Simulation summary

| Crystal | Space group | Functional | Static dielectric constant |
|---|---|---|---|
| MgZn2Se3 | P3m1 | DFT (PBEsol) | 9.3 |